| Formula | Symmetry | Theory | Result |
|---|---|---|---|
| FeIn2SbO7 | #74 | DFT-r2SCAN | AFM ordering temperature (T_N) 110 K; min. magnon speed 5.6 km s⁻¹ |
| La6GeSi2 | #71 | DFT-r2SCAN | mean-field estimate of the ordering temperature 61 K; Weiss temperature 40 K |
| ZrRu3C | #221 | DFT-r2SCAN | bulk modulus 277 GPa |
| Cs2B12I12 | R-3 | r2SCAN+rVV10 | hole eff. mass (ab plane) 3.5 m_0 |
| Be2MnF6 | #15 | r2SCAN+U | electron density-of-states effective mass 0.41 m_0; N_c at room temperature 6.6e+18 per cm³; separation between the lowest conduction band and the next one of the same spin 2.85 eV; energy separation to the opposite-spin conduction band minimum 0.67 eV; valence-band hole effective mass 6.8 m_0; hole density-of-states effective mass 7.6 m_0 |
| C34H26 | P-1 | r2SCAN+rVV10 | C 2p electron count per atom (filled states) 3.1; normalized first moment of the occupied C 2p projected density of states about the VBM -5.40 eV; H 1s electron count per atom (filled states) 0.7; normalized first moment of the occupied H 1s projected density of states about the VBM -6.03 eV |
| Mg2MnTaN4 | #10 | DFT-r2SCAN | real part of the relative permittivity at 633 nm 9.3; imaginary part of the dielectric function at 633 nm 2.6 |
| Rb2FeGaSe4 | #70 | r2SCAN+rVV10 | Ga 4p electron count per atom (filled states) 1.9; Se 4p electron count per atom (filled states) 4.8; normalized first moment of the occupied Se 4p projected density of states about the VBM -2.00 eV |
| C10H12AgN3O6 | #2 | r2SCAN+rVV10 | nearest-neighbour bond length d(O–H) 0.97 Å; nearest-neighbour bond length d(C–H) 1.08 Å; nearest-neighbour bond length d(O–N) 1.24 Å; nearest-neighbour bond length d(C–N) 1.34 Å; nearest-neighbour bond length d(C–O) 1.34 Å; nearest-neighbour bond length d(Ag–N) 2.14 Å |
| LaRuRhP2 | #119 | DFT-r2SCAN | η_Q(Rh) 0.00; P-site V_zz 1.29 ×10²¹ V/m²; η_Q(P) 0.40 |
| NbRhTe5 | #63 | DFT-HSE06 | theoretical E_gap with SO coupling 0.00 eV |
| FePtTe4 | #10 | r2SCAN+rVV10 | Te 5p electron count per atom (filled states) 4.2; normalized first moment of the occupied Te 5p projected density of states about E_F -3.45 eV |